MnP<sub>3</sub>O<sub>9</sub> [P-1, triclinic] was studied in r2SCAN+U shifted to the HSE06 gap, where its static index of refraction (electronic only) equals 1.67, its high-frequency relative permittivity equals 2.78, its refractive index at 589 nm equals 1.70, its Δn(λ → ∞) equals 0.113, its birefringence at 589 nm equals 0.136 and its Abbe number equals 31.
Within r2SCAN+rVV10, C<sub>20</sub>H<sub>28</sub>Cu<sub>3</sub>N<sub>4</sub>O<sub>16</sub> [P-1, triclinic] is found to have a 2p-projected electron count per C site in the occupied bands of 2.5, an occupied C 2p band center relative to the valence band maximum of -6.01 eV, a 2p-projected electron count per O site in the occupied bands of 4.8 and an occupied O 2p band center relative to the valence band maximum of -4.73 eV.
Within DFT (r2SCAN), Li<sub>3</sub>GaGeO<sub>5</sub> [Pna2<sub>1</sub>, orthorhombic] is found to have a shortest Ge–O distance of 1.72 Å, a shortest Ga–O distance of 1.83 Å and a shortest Li–O distance of 1.89 Å.
Pd<sub>12</sub>SiBi<sub>3</sub> [P4/mmm, tetragonal] was studied in DFT (r2SCAN), where its electronic DOS at the Fermi energy equals 0.69 per eV per atom.
Within DFT (r2SCAN), RaGeF<sub>6</sub> [R-3, rhombohedral] is found to have an electron DOS effective mass of 0.53 m_0, an effective density of states in the conduction band at 300 K of 9.7e+18 per cm³, an energy separation between the two lowest conduction bands of 3.81 eV, a hole effective mass m<sub>h</sub>* of 8.1 m_0, a hole DOS mass m<sub>dh</sub> of 8.3 m_0 and a valence-band effective DOS at 300 K of 6e+20 per cm³.
Sc2ZrAs [Cmcm] was studied in DFT (r2SCAN), where its Sc 3d partial density of states at the Fermi level per eV per Sc atom equals 1.07, its Zr 4d partial density of states at the Fermi level per eV per Zr atom equals 1.36, its As 4s partial density of states at the Fermi level per eV per As atom equals 0.010 and its As 4p partial density of states at the Fermi level per eV per As atom equals 0.10.
Within r2SCAN+rVV10, Ba3Rh2Bi4 [C2/m] (remark: metallic, and in good metals electrons carry most of the heat) is found to have a Pugh's ratio B/G of 2.41, a v<sub>l</sub> of 2.90 km/s, a v<sub>t</sub> of 1.50 km/s, an average sound velocity of 1.68 km/s, a Debye temp. of 158 K and a κ<sub>L</sub>,min of 0.33 W/m·K.
Zr2Ti3Rh [R-3m] was studied in DFT (r2SCAN), where its Zr-site V<sub>zz</sub> equals 6.58 ×10²¹ V/m², its electric field gradient asymmetry η at the zirconium nucleus equals 0.00, its magnitude of the Zr quadrupole coupling constant equals 28.0 MHz, its highest Zr NQR frequency equals 8.40 MHz, its Ti-site V<sub>zz</sub> equals -1.77 ×10²¹ V/m² and its electric field gradient asymmetry η at the titanium nucleus equals 0.84.